cubic La3Au3As4 (space group #220); r2SCAN, quasi-harmonic to first order; average linear CTE at 300 K (r2SCAN) 15.2 ppm/°C; mean α_L (r²SCAN, 300–1000 K) 15.4 ppm/°C; r2SCAN Grüneisen parameter γ at 300 K 2.26; constant-volume thermal pressure coefficient at 300 K from the r2SCAN functional 3.82 MPa/K
rhombohedral Ca2FeTaO6 (space group #146); r2SCAN+U+rVV10; volume 11.8 Å3/atom
ZrTaN (space group P4/nmm); r²SCAN; bulk elastic modulus 225 GPa
ZnGa4ON4 (space group P63mc); Boltzmann equation in r2SCAN; wave-like tunneling fraction of the lattice thermal conductivity at 300 K from the Boltzmann transport equation with r2SCAN 0.22 %; κ_ph anisotropy ratio (max/min, 300 K, r2SCAN-BTE) 1.77; lattice thermal conductivity along the least conductive direction at 300 K (BTE, r2SCAN) 49.67 W m⁻¹ K⁻¹; mean phonon Γ/ω at 300 K (r2SCAN BTE) 0.48 %; r2SCAN BTE lattice thermal conductivity at 300 K, averaged over x, y and z 75.26 W m⁻¹ K⁻¹; r²SCAN κ_l,avg at T = 300 K and grain size d = 20 nm 11.8 W m⁻¹ K⁻¹
rhombohedral CoCrO3 (space group #161); r²SCAN; G-modulus 136 GPa; Young's modulus of elasticity 346 GPa
tetragonal ordered Sr0.5Ca0.5CoN (space group #123); HSE06; calculated E_g 0.81 eV
rhombohedral Li2BaSn2Te4 (space group #166); r2SCAN+rVV10; G-modulus 20 GPa; Young's modulus of elasticity 50 GPa
orthorhombic BeAl3As3Se (space group #31); HSEsol (remark: without LO-TO splitting); ω_max(Γ) 532 1/cm
tetragonal ordered Mg0.75Cd0.25Se0.125S0.875 (space group #139); HSE06; calculated E_g 1.24 eV
orthorhombic GaP3N6 (space group #43); HISS; HISS-predicted energy gap 5.24 eV; calculated E_g^dir − E_g (HISS) 0.00 eV
rhombohedral BaGe2B6 (space group #160), (01-15) face; r²SCAN (remark: may be polar); γ_surf 1.40 J m⁻²
AgAl(AsO4)F (space group Pnna); r2SCAN+rVV10; net magnetization 0.00 μ_B/atom
orthorhombic CdSbAs (space group #33); r²SCAN; volume 31.7 Å3/atom
orthorhombic Ca2PbGeTe4 (space group #65); HSE06; calculated E_g 1.20 eV
monoclinic Cr2AlGe3 (space group #5), (100) face; r²SCAN; WF 4.41 eV
orthorhombic Ba3Pd2S (space group #65), temperature: 300; r²SCAN (remark: without scattering by electrons; metallic, and in good metals electrons carry most of the heat; the lattice part leaves out scattering by electrons, so may be too high); lattice thermal conductivity along the most conductive direction at 300 K (BTE, r2SCAN) 1.13 W m⁻¹ K⁻¹; κ_L (avg., isotopically pure, 300 K, r2SCAN-BTE) 0.94 W m⁻¹ K⁻¹; phononic thermal conductivity κ_ph parallel to the crystallographic a axis at 300 K from the BTE at the r2SCAN level 1.09 W m⁻¹ K⁻¹; BTE-calculated b-direction phonon thermal conductivity κ_ph at 300 K in r2SCAN 0.56 W m⁻¹ K⁻¹; c-axis phonon thermal conductivity κ_ph at T = 300 K (Boltzmann transport equation, r²SCAN meta-GGA) 1.13 W m⁻¹ K⁻¹
tetragonal WTc4Si3 (space group #140), (111) face; r²SCAN; γ_surf 2.40 J m⁻²
Cs3CuSiTe4 (space group P212121); HSE06; ΔE_f -0.79 eV atom⁻¹
Mg13GaO12 (space group P4/nmm), no spin; r²SCAN; ΔE_f -2.71 eV atom⁻¹
ZnTe2 (space group Pa-3); r2SCAN+rVV10; ΔE_f -0.23 eV atom⁻¹
orthorhombic Ga3AsP3H3 (space group #36), spin-restricted; HSEsol; volume 17.2 Å3/atom
rhombohedral ScTiN2 (space group #166); r²SCAN; volume 10.3 Å3/atom
HfO (space group P-62m), (21-30) surface; r²SCAN; γ_surf 2.11 J m⁻²
orthorhombic WRh2 (space group #63); r2SCAN, intrinsic part, bands filled at 300 K; r2SCAN SHC -90 ħ/e S/cm; r2SCAN spin Hall conductivity with spin polarization parallel to the spin current 450 ħ/e S/cm